DFT results

r2SCAN+rVV10 gives the reaction Ge-Ge + H2O → Ge-OH + H-Ge of one molecule with one Ge-Ge bond in amorphous phase of GeSe (representative site, bond length 2.56 Å, first shell of attacked Ge: 1 Se + 2 Ge, first shell of leaving Ge: 1 Se + 3 Ge at 98°, 128°, 132° to the bond) (remark: this method missed its lab check on reaction energies; a learned potential made the glass; the attacked bond doesn't fully break; includes a lasting rearrangement of the glass) a reaction free energy (25 °C, 1 bar of each gas) of 0.96 eV, a reaction free energy (400 °C, 1 bar of each gas) of 1.55 eV and a reaction free energy (900 °C, 1 bar of each gas) of 2.29 eV.
r2SCAN+rVV10 gives the reaction Si-O + HF → Si-F + H-O of one molecule with one Si-O bond in amorphous phase of CaMgSi2O6 (at one 1.6 Å bond picked as typical, with the attacked Si bonded to 4 O, and the leaving O to 1 Si, 1 Mg and 1 Ca at angles of 118° and 144° to the bond) (remark: this method missed its lab check on reaction energies; a learned potential made the glass; other bonds change too; the search is unsure in glasses with a metal; the molecule splits at another bond first) a reaction free energy (25 °C, 1 bar of each gas) of 0.23 eV, a reaction free energy (400 °C, 1 bar of each gas) of 0.81 eV and a reaction free energy (900 °C, 1 bar of each gas) of 1.55 eV.